First-principles data

We ran revPBE on Al2In2PAs3 [Pm] (remark: doubtful: it includes the strain energy of another functional's geometry) and found that its energy of mixing from In4PAs3 and Al4PAs3 in the Pm structure is 15.69 meV/atom.